Computed values

orthorhombic ScTe2 (Immm) by r2SCAN => superconducting temperature at other mu star (0.10) 0.88 K, superconducting temperature at other mu star (0.16) 0.19 K
hexagonal Co3SnGe2 (P6/mmm) by r2SCAN => superconducting temperature at other mu star (0.10) 0.00 K, superconducting temperature at other mu star (0.16) 0.00 K
orthorhombic ordered TiGe0.5Si1.5 (C2221) by r2SCAN => superconducting temperature at other mu star (0.10) 0.30 K, superconducting temperature at other mu star (0.16) 0.00 K
cubic Zr3Zn3C (Fd-3m) by r2SCAN => superconducting temperature at other mu star (0.10) 6.3 K, superconducting temperature at other mu star (0.16) 3.1 K
ε-Fe2N-type ditungsten carbide by PBEsol + SOC => superconducting temperature at other mu star (0.10) 12 K, superconducting temperature at other mu star (0.16) 7.9 K
orthorhombic Sc3As2Se (Immm) by r2SCAN => superconducting temperature at other mu star (0.10) 0.00 K, superconducting temperature at other mu star (0.16) 0.00 K
TlBi2 (P6/mmm) by PBEsol + SOC => superconducting temperature at other mu star (0.10) 6.2 K, superconducting temperature at other mu star (0.16) 4.8 K
ScHfB4 (P6/mmm) by r2SCAN => superconducting temperature at other mu star (0.10) 0.00 K, superconducting temperature at other mu star (0.16) 0.00 K
tetragonal CaSi3 (I4/mmm) by r2SCAN => superconducting temperature at other mu star (0.10) 3.4 K, superconducting temperature at other mu star (0.16) 1.1 K
cubic CaSn3 (Pm-3m) by PBEsol + SOC => superconducting temperature at other mu star (0.10) 0.59 K, superconducting temperature at other mu star (0.16) 0.10 K
hexagonal HfZr5 (P6/mmm) by r2SCAN => superconducting temperature at other mu star (0.10) 1.3 K, superconducting temperature at other mu star (0.16) 0.31 K
trigonal SrLaAg2Ge2 (P-3m1) by r2SCAN => superconducting temperature at other mu star (0.10) 0.33 K, superconducting temperature at other mu star (0.16) 0.00 K